Computed values

PdPtGeSi in Pm, under biaxial strain of -1.5% in the (100) plane by PBE => volume 15.8 Å³/atom
AgGaSiO4 in I212121, at 3 GPa by GLLB-SC => theoretical band gap 2.96 eV